HSE06 at r2SCAN's lattice predicts that substitutional sodium on the gallium site (Na_Ga) in GaN (charge -1, Cs but nearly C3v symmetry, local vibrational mode: the highest of 8, mostly of atoms other than the defect's Na) (remark: may lie within the host's longitudinal optical band) has a harmonic wavenumber of 778 cm-1.

r2SCAN+rVV10//rev-vdW-DF2 gives the reaction Ni(tmeda)Cl2* → NiCl2* + tmeda* on Al/Ni-terminated NiAl(110) precovered with 7.3 CH3 per nm² (1.64 nm² cell, tmeda: tetramethylethylenediamine) (remark: the same calculation in rev-vdW-DF2 missed its lab check on clean surfaces' barriers; any barrier to entering the layer is left out; DFT didn't follow the whole path; may be bound too weakly, as this method favours another spin) an energy of the transition state relative to the gas-phase reactant of -0.34 eV.

LAK ΔSCF on r2SCAN geometries gives an In atom (with a share of the trapped electrons; neighbours O at 2.10, 2.24, 2.25 and 2.33 Å; nearest metal Zn at 2.58 Å; 2.61 Å from the defect) at interstitial H (charge -1; as a hydroxyl; nearest metals In at 2.5 Å, In at 2.6 Å, In at 2.6 Å, Ga at 2.7 Å and Zn at 3.0 Å) in amorphous oxide with a metal composition of In:Ga:Zn = 5:1:3 (remark: not checked against measurements; a learned potential made the glass; it may ionize in a larger cell; metals trap two of the electrons, and in HSE06 such forms are almost never as stable as charge +1; without the cell's charged background, about 0.2 eV higher per unit of positive charge) a core-level In 3d binding-energy shift (relative to its element's mean in the defect-free film) of -0.38 eV.

LDA gives perovskite-phase CaTiO3 with La occupying 4 of the Ca sites and Sc occupying 4 of the Ti sites in 8 formula units (1 SQS cell, stress = 0) (remark: not checked against measurements; the perovskite cell's tilts and polarity may come from its cation order) an energy relative to 0.5 perovskite CaTiO3 + 0.5 perovskite LaScO3 of 75.0 meV per formula unit.

B3LYP-D4/C-PCM predicts that the earliest transition state on the aqueous HCl reaction path that cleaves the Hf-N bond of the oxidised Hf nitride surface cluster HfF3-NHHf(OH)3 (3 further explicit waters, etchant at 1 mol/L, its parts already together, a path on which the metal first binds the new group; at this point: Hf-Cl forms) has a Hf-N distance (bond to the leaving group) of 2.291 Å, a magnitude of the imaginary frequency of 49 cm-1, a Hf-Cl distance (forming bond) of 3.595 Å and an angle between the forming bond and the bond to the leaving group of 91 degrees.

r2SCAN+rVV10 gives layered hexagonal (held flat) ZnO with Li on 8.33% of the cation sites and B on 8.33% of the cation sites (stress-free, one quasi-random Zn40Li4B4O48 cell) an effective coordination number of O of 3.5 and a mean bond length of O of 1.858 Å.

ωB97M-V/SMD//B3LYP-D4 with 12 explicit outer waters predicts that the dissociation step [Sn(C6H5O2)(H2O)2]⁺ = [Sn(C6H4O2)(H2O)2] + H⁺ (aqueous) (ligand, in any protonation state: catecholate) (remark: this method missed its lab check; the method's mean absolute error on like measurements is 1.6 log units) has a pKa at 25 °C of 1.9 and a standard Gibbs energy of reaction at 25 °C of 11.1 kJ/mol.

BEEF-vdW on rescaled rev-vdW-DF2 geometries predicts that the Mg_Si defect 2.6 Å beneath the Si/Ti-terminated (0001) surface of Ti5Si3 (remark: the same calculation in rev-vdW-DF2 missed its lab check on pure metals; run without spin, though it may be magnetic; reference state: run without spin, though it may be magnetic) has a segregation energy (from the like site 5.1 Å deep, negative if this site is favored) of -0.16 eV.

r2SCAN + one-dimensional multiphonon theory with HSE06 coupling gives C on O's site in hexagonal La2O3 (P-3m1) (net spin 0 μB at charge +4 and 1 μB at charge +3, in a metastable form at charge +3) (remark: it has rearranged away from the named sites; one charge is never the lowest (negative U); the host also self-traps holes; the repulsion is overstated; such values missed their lab check badly, and real capture can be far faster) a direct multiphonon capture cross-section at 300 K (hole capture at charge +3) of 1e-22 cm².

B3LYP-D4/C-PCM predicts that the first transition state in the aqueous cleavage of the Zr-O bond of Zr(OH)3-OZr(OH)3 (a cluster model of ZrO2) by oxalic acid (3 further explicit waters, etchant at 1 mol/L, a path on which the metal first binds the new group; at this point: Zr-O forms) has a Zr-O distance (bond to the leaving group) of 2.122 Å, a magnitude of the imaginary frequency of 97 cm-1, a Zr-O distance (forming bond) of 3.152 Å and an angle between the forming bond and the bond to the leaving group of 74 degrees.

PBE0-D3(BJ)/SMD//B3LYP-D4 gives the GeH2(OH)-SiH3 + H2SO5 reaction in water (Ge–Si bond oxidation, cluster model of SiGe) (3 additional explicit solvent waters, etchant standard state 1 mol/L, etchant pieces together from the start, non-lowest alternative, single-step oxidation) (remark: this method missed its lab check; ωB97M-V's barriers for Ge and SiGe are far above those from measured etch rates) a Gibbs energy barrier at 25 °C (largest rise from the reactants or any minimum reached first) of 79.8 kJ/mol.

r2SCAN predicts that Mg interstitial in a-Si4O5N2 (net charge 0, mean of per-cell minimum-energy sites) (remark: a learned potential made the glass) has a Bader charge of Mg of 1.75 e and a net spin moment of 0.0 μB.